Calculated properties

Calculations on Y₃GaS₂ [Immm] with r²SCAN (remark: metallic, and in good metals electrons carry most of the heat) yield a Pugh ratio (K/G) of 1.52, a speed of sound (longitudinal) of 5.57 km/s, a shear-wave speed cs of 3.30 km/s, an average sound speed v_avg of 3.66 km/s, a Debye temperature θD of 384 K and a theoretical minimum κL of 0.84 W/(m·K). Calculations on BaMg₂(PO₄)₂ [P3̄] with r²SCAN yield a Pugh ratio (K/G) of 2.90, a speed of sound (longitudinal) of 5.85 km/s, a shear-wave speed cs of 2.85 km/s, an average sound speed v_avg of 3.20 km/s, a Debye temperature θD of 383 K and a theoretical minimum κL of 1.0 W/(m·K). With r2SCAN+rVV10, we obtain for CuC10N2H6I4Cl2 [P-1] a Pugh ratio (K/G) of 2.23, a speed of sound (longitudinal) of 2.48 km/s, a shear-wave speed cs of 1.31 km/s, an average sound speed v_avg of 1.47 km/s, a Debye temperature θD of 169 K and a theoretical minimum κL of 0.42 W/(m·K). Calculations on AgBi₂O₄ [P4/ncc] with r²SCAN yield a Pugh ratio (K/G) of 2.87, a speed of sound (longitudinal) of 2.75 km/s, a shear-wave speed cs of 1.34 km/s, an average sound speed v_avg of 1.51 km/s, a Debye temperature θD of 175 K and a theoretical minimum κL of 0.46 W/(m·K). With r²SCAN, we obtain for Sc₄GaC₂Bi [P6̄m2] (remark: metallic, and in good metals electrons carry most of the heat) a Pugh ratio (K/G) of 1.58, a speed of sound (longitudinal) of 5.66 km/s, a shear-wave speed cs of 3.32 km/s, an average sound speed v_avg of 3.68 km/s, a Debye temperature θD of 418 K and a theoretical minimum κL of 1.0 W/(m·K). Calculations on HfZrTiNi4As4 [Pm] with r²SCAN (remark: metallic, and in good metals electrons carry most of the heat) yield a Pugh ratio (K/G) of 2.00, a speed of sound (longitudinal) of 5.43 km/s, a shear-wave speed cs of 2.97 km/s, an average sound speed v_avg of 3.31 km/s, a Debye temperature θD of 396 K and a theoretical minimum κL of 1.0 W/(m·K). Calculations on Ba₃Cu₂Al₇ [R3̄m] with r²SCAN (remark: metallic, and in good metals electrons carry most of the heat) yield a Pugh ratio (K/G) of 1.62, a speed of sound (longitudinal) of 4.67 km/s, a shear-wave speed cs of 2.72 km/s, an average sound speed v_avg of 3.01 km/s, a Debye temperature θD of 318 K and a theoretical minimum κL of 0.70 W/(m·K). With r²SCAN, we obtain for Ba₂SrHf₂O₇ [I4/mmm] a Pugh ratio (K/G) of 1.81, a speed of sound (longitudinal) of 5.63 km/s, a shear-wave speed cs of 3.17 km/s, an average sound speed v_avg of 3.53 km/s, a Debye temperature θD of 421 K and a theoretical minimum κL of 1.1 W/(m·K). Calculations on SrCa₂SnTe₄ [P2/m] with r2SCAN+rVV10 yield a Pugh ratio (K/G) of 1.66, a speed of sound (longitudinal) of 3.87 km/s, a shear-wave speed cs of 2.24 km/s, an average sound speed v_avg of 2.48 km/s, a Debye temperature θD of 230 K and a theoretical minimum κL of 0.45 W/(m·K). Calculations on BaY₂MgO₅ [Immm] with r²SCAN yield a Pugh ratio (K/G) of 1.70, a speed of sound (longitudinal) of 6.60 km/s, a shear-wave speed cs of 3.79 km/s, an average sound speed v_avg of 4.21 km/s, a Debye temperature θD of 524 K and a theoretical minimum κL of 1.4 W/(m·K). Calculations on Sr₂HfRuO₆ [Fm3̄m] with r²SCAN yield a Pugh ratio (K/G) of 2.06, a speed of sound (longitudinal) of 6.54 km/s, a shear-wave speed cs of 3.55 km/s, an average sound speed v_avg of 3.96 km/s, a Debye temperature θD of 502 K and a theoretical minimum κL of 1.4 W/(m·K). With r²SCAN, we obtain for BaGaPO [P3m1] a Pugh ratio (K/G) of 2.09, a speed of sound (longitudinal) of 4.74 km/s, a shear-wave speed cs of 2.56 km/s, an average sound speed v_avg of 2.86 km/s, a Debye temperature θD of 305 K and a theoretical minimum κL of 0.70 W/(m·K).